{"formula": "W₇Mo₅", "sg": "C2/m", "case": "(100) surface, 13.3 Å film", "xc": "r²SCAN", "mean NN distance [Å]": 2.684, "film thickness (nucleus to nucleus) [Å]": 11.03, "min. internuclear distance [Å]": 2.651}